* La4CoCd [No. 216], crystal structure from r2SCAN: r2SCAN + spin-orbit coupling mean Fermi velocity 1.72 ×10⁵ m/s
* clean TiN(100), reaction SiH4 → SiH3* + H* (dissociative adsorption), 1.16 nm² surface cell: r2SCAN+rVV10 (remark: its electronic state is in doubt) zero-point correction to the activation barrier (from the adsorbed state) -0.14 eV, zero-point correction to the transition-state energy (relative to the separated reactants) -0.06 eV, zero-point correction to the adsorption energy before reaction 0.08 eV, zero-point correction to the reaction energy (from the separated reactants to the product) -0.02 eV
* hexafluorobutadiene adsorbed on a free monolayer of MoS2, intact molecule, surface coverage 0.72 nm^-2: ωB97M-V//r2SCAN+rVV10 (remark: not checked against measurements) adsorption energy (negative if bound) -0.47 eV
* 4H-SiC, vacancy on the C sublattice next to a Ti atom occupying a Si lattice site, 4H polytype, charge +1, spin 1/2, on the hexagonal site of C and the quasi-cubic site of Si, about Cs symmetry, nucleus: Si with 4 C at 1.88 to 1.93 Å, 4.79 Å from the atom with the most spin: DD-PBE0 on HSE06 geometries net spin on the atom (in its Voronoi cell) 0.018 electrons
* the gas-phase dissociative ionization e⁻ + ZnBr → Zn + Br⁺ + 2 e⁻: PBE0-D3(BJ)//ωB97X-D3(BJ) (remark: not checked against measurements) thermochemical threshold energy at 0 K 13.50 eV
* rutile SnO2 [P42/mnm], N on O's site next to N on O's site, in its lowest form at each charge: hybrid DFT (HSE06) (remark: the supercell may bias an open shell's anisotropy; not checked against measurements) lowest principal value of the elastic dipole (positive if it expands the crystal) (charge +2, Fermi level at the valence band top) 3.3 eV, middle principal value of the elastic dipole (positive if it expands the crystal) (charge +2, Fermi level at the valence band top) 8.4 eV, highest principal value of the elastic dipole (positive if it expands the crystal) (charge +2, Fermi level at the valence band top) 16.5 eV
* the reaction BHOC(CH3)(CHC(CH3)(O))* → BOC(CH3)(CHC(CH3)(O))* + H* on Ru(10-15): harmonic transition-state theory on optB88-vdW//rev-vdW-DF2 (remark: the same calculation in rev-vdW-DF2 missed its lab check on barriers) log10 of the forward rate constant in s⁻¹ (200 °C) 12.9, log10 of the forward rate constant in s⁻¹ (300 °C) 12.9, log10 of the forward rate constant in s⁻¹ (400 °C) 12.9, log10 of the backward rate constant in s⁻¹ (300 °C, per site at unit coverages) 8.1
* gas-phase dissociation SiMe2Cl⁻ → SiMeCl⁻ + CH3: ωB97M-V//ωB97X-D3(BJ) (remark: not checked against measurements) dissociation energy at 0 K 3.15 eV
* oxygen vacancy in amorphous InGaZnO4, EF at CBM, ½O2 as reference state, 168-atom structure no. 1: HSE06 (relaxed in HSE06) (remark: a learned potential made the glass; not checked against measurements) formation energy at the most stable site (charge +2) 2.09 eV, formation energy at the most stable site (charge 0) 2.29 eV
* InF + H channel of gas-phase InHF dissociation: r2SCAN-D4//ωB97X-D3(BJ) (remark: not checked against measurements) bond dissociation energy at 0 K 0.85 eV
* substitutional N on the O site in amorphous Ga-Zn-O (Ga:Zn = 1:5), O site, d(O–Zn) = 1.88, 1.90 Å and d(O–Ga) = 1.98 Å in the pristine structure, EF = E_CBM, chemical potentials from ½N2 and ½O2: HISS (remark: a learned potential made the glass; not checked against measurements, and a related check on crystals missed; one site in one model; includes a lasting rearrangement of the glass) formation energy (charge +1) 5.60 eV, formation energy (charge -1) 3.81 eV
* gas-phase dissociation 1,4-C6H4F2 → C6H4F (SMILES Fc1cc[c]cc1) + F, parent molecule: 1,4-difluorobenzene: ωB97M-V//ωB97X-D3(BJ) (remark: not checked against measurements) bond dissociation energy at 0 K 5.51 eV
* an isolated pair of neutral O and Re atoms, lowest electronic state found: scalar-relativistic r2SCAN highest occupied orbital energy (0.5 Å apart) -2.87 eV, highest occupied orbital energy (0.6 Å apart) -2.87 eV, highest occupied orbital energy (0.7 Å apart) -3.39 eV, highest occupied orbital energy (0.8 Å apart) -3.71 eV, highest occupied orbital energy (0.9 Å apart) -3.78 eV, highest occupied orbital energy (1 Å apart) -4.33 eV
* HfF4(100) slab with one more HfF4 unit, reaction Hf* + 4 F* + 4 HCl(g) → HfCl4(g) + 4 HF(g) at the added Hf atom (originally bonded to 6 F), 1.52 nm² surface cell: r2SCAN+rVV10 (remark: this method missed its lab check on which materials etch) overall reaction energy per atom removed 2.88 eV
* aqueous cleavage of the Si-N bond of SiCl(OH)2-NHSiH3 (a cluster model of nitride with leftover Cl) by water, microsolvated by 3 additional waters, in pure water, associative channel: r2SCAN-D4/SMD//B3LYP-D4 (remark: this method missed its lab check; ωB97M-V's Si-N barriers are far below those from measured etch rates) Gibbs energy barrier at 25 °C (largest rise from the reactants or any minimum reached first) 47.2 kJ/mol, log10 of the Eyring rate per bond in s⁻¹ (25 °C, in pure water) 4.5
* polar orthorhombic (Pca21) HfO2 with Ti on 12.5% of the cation sites, (111) film, εxx = εyy = +2%, single SQS cell (Hf28Ti4O64): DFT (LDA) (remark: not checked against measurements) lattice constant a 5.220 Å, lattice constant b 4.968 Å, lattice constant c 5.000 Å
* Pca2₁ ZrO2 with Lu on 3.12% and Ta on 3.12% of the cation sites, unstressed, disorder represented by a single Zr30LuTaO64 quasirandom cell: r2SCAN+rVV10 effective coordination number of Lu 6.8, mean bond length of Lu 2.230 Å, effective coordination number of Zr 6.7, mean bond length of Zr 2.146 Å, effective coordination number of Ta 6.6, mean bond length of Ta 2.045 Å
* amorphous indium gallium zinc oxide with an atomic ratio of In:Ga:Zn = 4:2:3, In atom (bonded to 4 O at 2.04 to 2.12 Å), defect-free, melt-quenched sample 2: HSE06 on r2SCAN geometries (remark: such values missed their lab check, which had only other elements; a learned potential made the glass) quadrupole coupling C_Q of ¹¹⁵In -277 MHz
* amorphous indium gallium zinc oxide with an atomic ratio of In:Ga:Zn = 5:1:3, In atom (with a share of the trapped electrons; neighbours O at 2.18, 2.19, 2.28, 2.31 and 2.52 Å; nearest metal In at 2.91 Å; 1.89 Å from the defect) at an O vacancy holding one H (charge -1; as H on metal; the missing O was bonded to 2 In, 1 Ga and 1 Zn; nearest metals In at 1.8 Å, In at 1.9 Å, In at 2.7 Å, In at 3.3 Å and Ga at 3.6 Å): LAK on r2SCAN geometries (remark: such values missed their lab check, which had only other elements; a learned potential made the glass; it may ionize in a larger cell; metals trap two of the electrons, and in HSE06 such forms are almost never as stable as charge +1; the sign means little, as η is near 1) quadrupole coupling C_Q of ¹¹⁵In -250 MHz, field-gradient asymmetry η 0.87
* Pca2_1 HfO2 (011) slab in vacuum (8 cation layers), polar axis along c, under -3% biaxial strain, 1 OH⁻ adsorbed on the positive surface and 1 H⁺ on the negative surface per 35 Å² cell: r2SCAN+rVV10 (remark: not checked against measurements) energy of the equally strained crystal that it was cut from relative to the bulk monoclinic (P21/c) phase without strain 125.4 meV per cation
* wz-GaN with a cation-site Gd concentration of 16.7%, (0001) film, εxx = εyy = -3%, single SQS cell (Ga40Gd8N48): r2SCAN+rVV10 (remark: not checked against measurements) longitudinal sound speed along c at open circuit 7.07 km/s
* Cu2O(100) model of the Cu native oxide, with 5.6 bridging OH sites per nm², reaction AlMe2(OiPr) → AlMe(OiPr)* + Me* (AlMe2(OiPr) = isopropoxodimethylaluminium), 1.43 nm² supercell: rev-vdW-DF2//r2SCAN+rVV10 (remark: r2SCAN+rVV10 missed its lab check on barriers) transition-state energy (relative to the separated reactants) -0.37 eV
* freestanding ZrO2 membrane with (010) faces and 6 cation layers, derived from the monoclinic P21/c polymorph, bare slab subjected to a biaxial strain of +1.5%: r2SCAN+rVV10 (remark: not checked against measurements) mean bond length of O bound to 2 cations (at the surface) 2.00 Å, mean Bader charge of O bound to 2 cations (at the surface) -1.24 e, mean bond length of O bound to 4 cations (at the surface) 2.25 Å, mean Bader charge of O bound to 4 cations (at the surface) -1.38 e
* Bi single atom on freestanding graphene with a V6 hole (one C6 ring removed) edged by 6 substitutional O atoms: r2SCAN+rVV10 (remark: not checked against measurements; the top is a crossing of two electronic states) barrier to pass through the sheet from where it lands 1.36 eV
* α-cristobalite SiO2(101) with 4.9 single silanols per nm², band of the Si-O stretch of OH bonded to Hf and Si (mixed with the motion of the slab's own bonds; one mode per cell) at the reacting site before the step Hf-O-H* + SiH3(NiPr2) → Hf-O-SiH3* + HNiPr2 (earlier: HfCl4 binds at O-H and loses Cl as HCl, then H2O replaces the grafted group's Cl with OH, releasing HCl (three times)), 1.6 nm² cell: rev-vdW-DF2 mean length of the stretching bonds 1.682 Å
* amorphous indium gallium zinc oxide with an atomic ratio of In:Ga:Zn = 10:1:1, O atom (of a hydroxyl; neighbours In at 2.23 Å (which has 6 O), In at 2.35 Å (6 O), In at 2.41 Å (6 O); H at 0.971 Å; 0.97 Å from the defect) at interstitial H (charge +1; as a hydroxyl; nearest metals In at 2.5 Å, In at 2.6 Å, In at 2.6 Å, In at 2.9 Å and In at 3.1 Å), spectrum broadened by 1 eV, photon energies calibrated using the experimental ZnO peak: LAK with a full core hole on r2SCAN geometries (remark: not checked against measurements; a learned potential made the glass) peak cross-section of the O K-edge absorption (1st of 2 peaks) 1.58 Mb, peak cross-section of the O K-edge absorption (2nd of 2 peaks) 0.88 Mb
* substitutionally doped 2H-WSe2 (P63/mmc, As on Se, site fraction 6.25%, N_As = 2.0×10²¹ cm⁻³), layered bulk, neutral dopants in a periodic supercell, undoped r2SCAN+rVV10 lattice parameters, without SOC: LAK on r2SCAN+rVV10 geometries (remark: not checked against measurements) shift on doping of the lowest level into which the valence band edge splits (minority spin) -0.740 eV, spectral weight of the lowest level into which the valence band edge splits (minority spin) 11 %, shift on doping of the second-lowest level into which the valence band edge splits (minority spin) 0.252 eV, spectral weight of the second-lowest level into which the valence band edge splits (minority spin) 88 %
* 3C-SiC (F-43m) with Bi on 6.25% of the Si sites (3.0×10²¹ cm⁻³), periodic array of neutral dopants, at the undoped r2SCAN lattice, no spin-orbit coupling: LAK on r2SCAN geometries (remark: not checked against measurements) shift of the valence band edge on doping (aligned at the host's cores) -0.101 eV, spectral weight kept by the valence band edge 91 %, share of the valence band edge on Bi 3.6 %, shift of the conduction band edge on doping (aligned at the host's cores) -0.150 eV, spectral weight kept by the conduction band edge 94 %, share of the conduction band edge on Bi 9.2 %
* wz-GaN:Be,Zr with 16.7% Be and 16.7% Zr as percentages of all cation sites, unstressed, disorder represented by a single Ga32Be8Zr8N48 quasirandom cell: r2SCAN+rVV10 (remark: the same calculation in HSE06 missed its lab check) theoretical band gap (counting any defect levels) 2.49 eV
* RuCp2 adsorbed on bare β-Si3N4(0001), coverage 0.67 per nm², intact: RPBE-D3//r2SCAN+rVV10 (remark: not checked against measurements; partly dissociated, with a bond stretched by over 18%; the surface is metastable, as it has a lower form) adsorption energy (negative if bound) -2.21 eV
* adsorbate-free W(110) against non-crystalline Si3N4 with 4.3 NH2 and 4.3 NH per square nanometre, initial uptake of MoCl5 after the inhibitor tris(dimethylamino)(methyl)silane (100 Pa; a layer with a one-molecule gap in each cell wherever it stays), precursor partial pressure 10 Pa: transition-state theory on r2SCAN+rVV10 (no better than guessing on published processes) (remark: this method missed its lab check on sticking probabilities; first steps on ideal surfaces, not a film's selectivity; one patch of a glass that a learned potential made; the slab has a lower form; this approach missed its lab check on selectivity; uptake on Si3N4 may be too high; uptake on W(110) may be too high) log10 of the uptake rate on W(110) over that on Si3N4 (250 °C) 0.0, log10 of the uptake rate on W(110) over that on Si3N4 (400 °C) 0.1, log10 of the uptake rate on W(110) over that on Si3N4 (550 °C) 0.5
* Si, substitutional Cd dopant, charge 0, spin 1, about C3v symmetry, nucleus: Si with 4 Si at 2.35 to 2.36 Å, 3.71 Å from the atom with the most spin, mean of 3 alike: PBEsol on HSE06 geometries (remark: the ground state is unsure; the isotropic part lacks core polarization) isotropic ²⁹Si hyperfine coupling a -5.00 MHz, axial ²⁹Si hyperfine coupling b (A∥ = a + 2b) -1.56 MHz